Calculated properties

Within GGA-PBEsol, the band of the Mo-Cl stretch of Cl bonded to Mo (one mode per cell) at the reacting site after the step O-MoCl4* + H2O → O-MoCl3(OH)* + HCl (earlier: MoCl5 binds at O-H and loses Cl as HCl) on α-cristobalite SiO2(101) with 4.9 single silanols per nm² (1.6 nm² cell) (remark: the product may have lower forms) is found to have an average length of the stretching bonds of 2.259 Å.